Simulation summary

Ti3Sn in Pm-3m, +1.6% biaxial strain in the (001) plane by HSE (remark: without LO-TO splitting) => top zone-centre optical mode 270 cm^-1
MnCrB2 in Amm2, no. 38 by TPSS => net magnetization 0.53 μB per atom
HfTi3Mo2Pt2 in I4mm, no. 107, -1.2% biaxial strain in the (110) plane by vdW-DF2 => volume 17.3 Å^3/atom
CdIn4P4Se in R3m, no. 160 by PBE0+SOC => theoretical lowest direct band-gap energy E_dir 1.813 eV
Ga2In2AsSb3 in R3m, no. 160 by MACE-MPA-0 (machine-learned potential) => bulk modulus B0 45 GPa
Sc6CoIr3Sn2 in I4mm by GGA-PBEsol => theoretical density 8.764 g/cc, mean distance to the closest neighbouring atom 2.787 angstrom, lattice parameter along the a axis 4.398 angstrom, lattice constant c 22.39 angstrom, mean interatomic distance between iridium and its 13 nearest neighbouring atoms 2.904 angstrom, mean interatomic distance between cobalt and its 13 nearest neighbouring atoms 2.888 angstrom
ordered ZnS0.5Se0.5 in I-42d, no. 122 by PET-OMAD-S (machine-learned potential) => volume 20.7 Å^3/atom
CuAl2-type iron digermanide, -0.8% uniaxial strain along [001] by PET-OMat-S (machine-learned potential) => strain-induced change in total energy 0.756 meV atom⁻¹, uniaxial tensile stress (negative in compression) -2.008 GPa
CrPd4 in I4/m, no. 87 by r2SCAN+rVV10 (remark: not the ground state) => electronic density of states near the Fermi level (within about 0.2 eV) 1.174 states/eV per atom, spin polarisation of the electronic states near the Fermi level 70.54 %, largest local magnetic moment (spin contribution) 3.491 Bohr magnetons
Fe3GaSi2 in P6/mmm, no. 191 by HSE03 => volume 14.1 Å^3/atom
MgPb4S5 in Immm by GGA-PBEsol => hole effective mass (harmonic mean over directions) 0.279 m0, arithmetic mean of the Voigt and Reuss shear moduli 30.17 GPa, VRH-averaged elastic modulus E 77.71 GPa, VRH Poisson's ratio 0.288, vL (polycrystal) 3.815 km s⁻¹
marcasite-type iron diselenide, +2% biaxial strain in the (010) plane by HSE => theoretical lowest direct band-gap energy E_dir 2.132 eV
AuNi7 in Fm-3m, no. 225 by PET-OMat-S (machine-learned potential) => vL (polycrystal) 5.240 km s⁻¹, transverse wave speed cT in a polycrystalline solid 2.694 km s⁻¹, Debye temperature from elastic constants 395.3 K
Cu4P in I4/m, no. 87, on the lattice of Cu4As by r²SCAN => min. optical phonon freq. at Γ (imag. as negative) -47.93 cm^-1
Ga2PN in P4/mmm, -2.4% biaxial strain in the (001) plane by PET-OMAD-S (machine-learned potential) (remark: without LO-TO splitting) => top zone-centre optical mode 376 cm^-1
ZrNbV4 in F-43m, no. 216, -1% uniaxial strain along [111] by GGA-PBEsol => electronic density of states near the Fermi level (within about 0.2 eV) 1.710 states/eV per atom, strain-induced change in total energy 0.216 meV atom⁻¹, uniaxial tensile stress (negative in compression) -0.485 GPa